r²SCAN on r²SCAN+rVV10 geometries run on clean Cu(111) surface, surface Cu atom (bonded to 8 Cu, and to C and Al of the adsorbate; 0.1 Å above the adsorbate-free surface's top heavy atom) beside the adsorbed product of the step AlMe* → Al* + Me* (earlier: AlMe3 monomer dissociates at its bond to Me, then the fragment gives Me to the face), coverage 1.14 × 10¹⁴ cm⁻² (remark: the product may have lower forms) finished: Bader charge of Cu (ground state) = -0.04 e, Bader charge of Cu (with the core hole, counting its charge) = 0.49 e